compound  symmetry  case  method  nearest-neighbour distance dNN of Hf (neighbour: O), charge +1 [Å]  off-center displacement of Hf (charge state +1) [Å]
α-Ga2O3  R-3c  Hf on Ga's site  r2SCAN  2.00  0.02